Calculated properties

Within PBEsol on HSE06 geometries, Ga on Al's site next to Li on Al's site in wurtzite AlN (P63mc) (charge -1, spin 1/2, about Cs symmetry, nucleus: N with 3 Al at 1.82 to 1.85 Å and 1 Li at 1.95 Å, 3.31 Å from the atom with the most spin, mean of 2 alike) is found to have an isotropic ¹⁴N hyperfine coupling a of 2.83 MHz, an axial ¹⁴N hyperfine coupling b (A∥ = a + 2b) of 3.35 MHz and a net spin on the atom (in its Voronoi cell) of 0.069 electrons.